DFT results

* Ag3Cl2At in Imm2: r²SCAN (remark: doubtful) hole mass (harmonic mean over directions) 0.721 m_e
* AlAsO4 in #216: r2SCAN-L (remark: doubtful) hole mass (harmonic mean over directions) 1.873 m_e
* LiCo2GaO4 in #121: TASK (remark: not the ground state) hole mass (harmonic mean over directions) 2.191 m_e, largest spin moment on one atom 2.647 μB
* Al2AsSb in P3m1: GGA-PBEsol (remark: doubtful: the gap is so narrow that the bands may be inverted) hole mass (harmonic mean over directions) 0.221 m_e
* CsKPdI3Cl in Pm: GGA-PBEsol (remark: doubtful) hole mass (harmonic mean over directions) 0.920 m_e
* Be3Cd2STe4 in #8: GGA-PBEsol hole mass (harmonic mean over directions) 0.361 m_e, shear modulus (Hill average) 26.40 GPa, Young's modulus (Hill average) 68.02 GPa, highest zone-centre vibration of the computed cell 521.3 cm⁻¹, energy of mixing from Be5STe4 and Cd5STe4 in the Imm2 structure 52.68 meV/atom, Poisson's ratio (Hill average) 0.288
* BiSbSeTe2 in #10: r2SCAN+D3(BJ) hole mass (harmonic mean over directions) 0.139 m_e, highest zone-centre vibration of the computed cell 172.2 cm⁻¹, energy of mixing from Sb2SeTe2 and Bi2SeTe2 in the R-3m structure 2.173 meV/atom
* Cs3RbTeHI in #107: rMGGAC (remark: doubtful) hole mass (harmonic mean over directions) 2.440 m_e
* VIrGe in F-43m: LAK hole mass (harmonic mean over directions) 0.795 m_e
* KRbLaYS4 in P2/m: r2SCAN+rVV10 hole mass (harmonic mean over directions) 0.699 m_e
* ordered BeSn0.5Ge0.5P2 in #82: SOGGA11 hole mass (harmonic mean over directions) 0.236 m_e
* Mg2Zn5STe6 in R3m: r²SCAN hole mass (harmonic mean over directions) 0.351 m_e
* CsNO2 in #8: GGA-PBEsol (remark: doubtful) hole mass (harmonic mean over directions) 3.068 m_e
* ordered AlP0.4As0.4Sb0.2 in #160: DFT-LDA hole mass (harmonic mean over directions) 0.283 m_e
* Al2SiTe in I-42d: TASK hole mass (harmonic mean over directions) 0.305 m_e
* CaN6 in #11: r2SCAN+SOC hole mass (harmonic mean over directions) 2.811 m_e
* IrTeCl in #156: r2SCAN+D3(BJ) hole mass (harmonic mean over directions) 1.003 m_e
* CaHg2Zn2S5 in #160: AM05 hole mass (harmonic mean over directions) 0.330 m_e
* SnGe2Br6 in #12: EV93 (remark: doubtful) hole mass (harmonic mean over directions) 1.792 m_e
* Tl2Ga2AlAs5 in #119: HSE (remark: doubtful: the gap is so narrow that the bands may be inverted) hole mass (harmonic mean over directions) 0.037 m_e
* La5YSc2O12 in #1: r²SCAN (remark: doubtful) hole mass (harmonic mean over directions) 3.612 m_e
* NSe2O in #2: rVV10 (remark: doubtful) hole mass (harmonic mean over directions) 1.898 m_e
* LiYS2 in #164: GGA-PBEsol hole mass (harmonic mean over directions) 0.532 m_e, shear modulus (Hill average) 28.12 GPa, Young's modulus (Hill average) 70.51 GPa, elastic constant C11 119.1 GPa, elastic constant C12 34.66 GPa
* Pb2NiF6 in P-3: rVV10 hole mass (harmonic mean over directions) 5.015 m_e, shear modulus (Hill average) 27.85 GPa, Young's modulus (Hill average) 74.49 GPa, elastic constant C11 110.2 GPa, elastic constant C12 56.09 GPa, elastic constant C13 61.20 GPa
* Cs3KAuI2Cl in #6: r²SCAN (remark: doubtful) hole mass (harmonic mean over directions) 1.670 m_e
* Ba2TiPbO6 in #225: mBEEF (remark: doubtful) hole mass (harmonic mean over directions) 1.306 m_e
* Li2AgPSe2S2 in #42: r2SCAN+D4 hole mass (harmonic mean over directions) 0.956 m_e, highest zone-centre vibration of the computed cell 511.8 cm⁻¹
* NaAg3TiSe4 in #215: MS1 hole mass (harmonic mean over directions) 0.607 m_e
* KCuTe in #63: GGA-PBEsol hole mass (harmonic mean over directions) 0.716 m_e
* CaAgInSe3 in Cm: optB86b-vdW (remark: doubtful) hole mass (harmonic mean over directions) 0.774 m_e
* Cs2MoF5 in P4/mmm: GGA-PBEsol (remark: not the ground state; doubtful) hole mass (harmonic mean over directions) 2.579 m_e
* Sc2InYN4 in R-3m: optB86b-vdW hole mass (harmonic mean over directions) 0.417 m_e